Simulation summary

| Compound | Symmetry | Case | Functional | Remark | Result |
|---|---|---|---|---|---|
| [Al(H2O)6]^3+ + NO2^- <=> [Al(NO2)(H2O)5]^2+ + H2O (aqueous) | - | ligand, in any protonation state: nitrite | ωB97M-V/C-PCM//B3LYP-D4 with no outer waters | the same calculation in ωB97M-V/SMD missed its lab check | log10 of the complex formation constant at 25 °C 12.4 |
| wurtzite Al0.75Sc0.25N with B on 4.17% of the cation sites | - | stress-free, one quasi-random Al34Sc12B2N48 cell | HSE06 | the same calculation in r2SCAN+rVV10 missed its lab check | electromechanical coupling coefficient k_t² 15.8 % |
| L12 LuAl3 | Pm-3m, cubic | structure optimized with r2SCAN | r²SCAN + Boltzmann transport with a constant relaxation time | this method missed its lab check on Hall coefficients for a constant mean free path | ordinary Hall coefficient R0 in the weak-field limit at 295 K (negative for electron-like carriers) -2.56 ×10⁻¹⁰ m³/C |
| reaction Rh(EtCp)(CO)2* → Rh(CO)2* + (EtCp)* on Rh(111) | - | - | harmonic transition-state theory on r²SCAN+rVV10//rev-vdW-DF2 | the same calculation in rev-vdW-DF2 missed its lab check on barriers; it probably has a faster way to split; DFT didn't follow the whole path; the slab's lower magnetic state isn't used | base-10 logarithm of the forward reaction rate constant in s⁻¹ at 200 °C 11.5; base-10 logarithm of the forward reaction rate constant in s⁻¹ at 300 °C 11.7; base-10 logarithm of the forward reaction rate constant in s⁻¹ at 400 °C 11.9; log10 of the reverse reaction rate per site in s⁻¹ at unit coverages and 300 °C 3.5; log10 of the fraction of gas-phase collisions with the surface that lead to reaction at 300 °C 0.0 |
| gas-phase dissociative ionization e⁻ + RhCp(CO)(OH2) → RhCp(OH2) + CO⁺ + 2 e⁻ | - | - | PBE0-D3(BJ)//ωB97X-D3(BJ) | not checked against measurements | thermodynamic threshold energy at 0 K 16.19 eV |
| MnH(CO)4 → MnH(CO)3 + CO (gas phase) | - | - | ωB97M-V//ωB97X-D3(BJ) | not checked against measurements; the double hybrid and the other functionals disagree; a ground state's spin is unsure | bond dissociation energy at 0 K 1.33 eV |
| bare MgO(100) | - | Zr atom (bonded to 4 Cl, and to O of the surface) of intact adsorbed ZrCl4, coverage 0.71 per nm² | r²SCAN on r²SCAN+rVV10 geometries | a bond of the surface opens; less sure, as electrons probably drifted into a level that the hole pulls down | Q_Bader of Zr (final state, incl. core-hole charge) 2.33 e; Bader electron gain ΔN of the adsorbate in response to core ionization (overestimates the transferred charge) 0.40 |
| the gas-phase ligand exchange Rh(CH2CHCH2)(CO)2 + Al(CH3)3 → Rh(CH3)(CO)2 + Al(CH2CHCH2)(CH3)2 | - | - | CCSD(T)//ωB97X-D3(BJ) | not checked against measurements | enthalpy of reaction at 298 K 165.0 kJ mol⁻¹ |